formula, case, functional, length of the longest C-C bond within the adsorbed species [Å], maximum C–O bond distance in the adsorbate [Å], maximum Al–I bond distance in the adsorbate [Å]
Al(acac)I2 on the Al/Sc-terminated Al3Sc(111) surface, acac: acetylacetonate, rev-vdW-DF2, 1.53, 1.47, 2.71